(101) surface of α-cristobalite SiO₂ at a coverage of 4.9 NH₂ nm⁻², reaction N-H* + RuCp2 → N-Ru(C5H5)* + CpH (RuCp2 = bis(cyclopentadienyl)ruthenium), surface cell area 1.63 nm²
functional: r²SCAN+rVV10
remark: the slab has a lower form; the surface is metastable, as it has a lower form
d_TS(H–C) of the bond formed in the reaction: 1.31 Å
d_TS(Ru–N) of the bond formed in the reaction: 2.15 Å
d_TS(N–H) of the bond cleaved in the reaction: 1.40 Å
Ru-C interatomic distance at the TS geometry (min. of 5 bonds broken in the reaction): 2.16 Å
longest ruthenium–carbon distance in the transition state among the 5 such bonds broken in the reaction: 2.93 Å
lower bound for the imaginary normal-mode frequency of the first-order saddle point: 1099 cm-1

clean Cu(111), reaction C4H3S* + H2 → thiophene + H* at a full inhibitor layer of thiophene (bound by thiophene → C4H3S* + ½ H2; 4.7 per nm²), surface cell area 1.48 nm²
functional: r²SCAN+rVV10
d_TS(H–C) of the bond formed in the reaction: 1.58 Å
interatomic H–H distance at the TS for a bond that breaks: 1.02 Å
shorter of the two scissile carbon–copper bond distances at the transition state: 2.14 Å
longer of the two scissile C–Cu bond lengths in the TS geometry: 2.19 Å
d_TS(S–Cu) of the bond cleaved in the reaction: 2.86 Å
lower bound for the imaginary normal-mode frequency of the first-order saddle point: 1034 cm-1